{"compound": "unmodified iridium (111)", "system": "ordered monolayer of the phosphonic acid C12H24F3O3P (R-PO(OH)2 → RPO3H* + ½ H2, R = 12,12,12-trifluorododecyl)", "method": "BEEF-vdW on rev-vdW-DF2 geometries", "remark": "not checked against measurements; a thicker slab probably binds a little more strongly; a small difference, which magnifies errors", "incremental reaction energy per added molecule (3.14 → 3.93 nm⁻², negative if exothermic) [eV]": -1.3, "incremental reaction energy per added molecule (3.93 → 4.49 nm⁻², negative if exothermic) [eV]": -1.5}
{"compound": "gas-phase CH3OH activation by Co(CO)3 through oxidative addition to yield CoH(CH3O)(CO)3", "method": "ωB97X-D3(BJ)", "S(TS) − S(separated reactants) at 298 K and 1 bar on the doublet spin surface [J/(mol K)]": -148.3, "ZPE(TS) − ΣZPE(isolated reactants) for the doublet path [kJ mol⁻¹]": -9.4}
{"compound": "orthorhombic disilicon dinitride oxide (Si2N2O)", "space_group": "Cmc2_1, #36", "system": "copper replacing silicon, total magnetic moment 4 μB for q = +1 and 3 μB for q = 0", "method": "DD-r²SCAN", "remark": "such values missed their lab check", "0 K emission peak width (FWHM) for capture of a CBM electron by the +1 charge state [eV]": 0.63}
{"compound": "supported cluster of 2 tantalum atoms on bare β-Si3N4(0001)", "system": "unreacted with the surface", "method": "GGA-PBEsol", "remark": "the same calculation in r2SCAN+rVV10 missed its lab check; an atom lies within the surface; the surface is metastable, as it has a lower form; the flat form isn't level", "energy change on going from the flat-lying to the heaped or upright form [eV]": 0.04}
{"compound": "interstitial O in amorphous InGaZnO4 (cooled at 270 K/ps)", "system": "at a site where it rests at charge 0 as a peroxide ion, with O bonded to Ga at 1.84 Å, Zn at 2.01 Å, and O bonded to In at 2.13 Å, Fermi level at the conduction band minimum, against ½O2", "method": "DD-PBE0", "remark": "a learned potential made the glass; not checked against measurements, and a related check on crystals missed; one site in one model", "formation energy in charge state -2 [eV]": -2.02}
{"compound": "c-boron nitride", "system": "manganese replacing boron", "method": "r²SCAN with HSE06 band edges", "remark": "such peaks were too low in GaN; this method missed its lab check on levels", "PL peak position for radiative electron capture by the +1 charge state [eV]": 3.09}
{"compound": "Co at the Mo(110)/Si-terminated 3C-SiC(111) coincidence interface", "system": "Γ = 1/0.84 atoms/nm², 6:5 interface supercell, twisted by 19.5°, SiC lattice strained 2.3% and 0.2%", "method": "r²SCAN", "remark": "this method missed its lab check; an idealized interface, with no sites tried inside the SiC; includes a transfer of charge that parted faces wouldn't have", "effect of solute on work of separation, per solute atom, Rice-Wang (positive = cohesion-enhancing, negative = embrittling), SiC-side fracture surface carrying the solute [eV]": 0.17, "change in ideal work of separation per unit area on solute segregation, solute remaining on the SiC surface [J/m²]": 0.03}
{"compound": "wurtzite gallium nitride", "system": "lead replacing gallium, charge 0, spin 1/2, about C3v symmetry, nucleus: Pb with 4 N at 2.23 to 2.25 Å, part of the defect, 2.25 Å from the atom with the most spin", "method": "PBEsol on HSE06 geometries", "net spin within the atom's Voronoi cell [electrons]": 0.178}